Calculated properties

NaLu2NbO6 (R3) by HSE03+SOC → calculated smallest direct gap 5.253 eV, shear modulus (Hill average) 59.20 GPa, Young's modulus (Hill average) 150.4 GPa, elastic constant C11 224.2 GPa, elastic constant C12 101.7 GPa, elastic constant C13 51.17 GPa
tetragonal FePd (I4_1/amd, #141), +1% biaxial strain in (001), no Poisson relaxation by OFR2 → density of states within about 0.2 eV of the Fermi level 0.946 states/eV per atom, mean Fermi velocity 3.027 10⁵ m/s, spin polarisation near the Fermi level -71.69 %, largest spin moment on one atom 3.013 μB, energy relative to the unstrained cell 2.995 meV/atom, mean in-plane stress, positive in tension 3.914 GPa [measured: unstrained FePd (CuAu type, P4/mmm): ordered moment = 2.9 μB (for Fe, ordered state)]
trigonal PbCr2O6 (P-31m, #162) by HSE12s → density of states within about 0.2 eV of the Fermi level 0.198 states/eV per atom, spin polarisation near the Fermi level 56.07 %, largest spin moment on one atom 1.701 μB
MgCd3Hg2S6 (P3m1) by PET-OMAD-S (machine-learned potential) → volume 24.6 Å³ per atom